First-principles data

We ran HISS on ReCoGe in P6_3/mmc, no. 194 and found that its theoretical band gap is 0.00 eV.

When LaAuGa6 in P4/mmm, no. 123 (P = 10 GPa) is calculated with HSE12s (remark: without LO-TO splitting), the top optical phonon is 296 cm-1.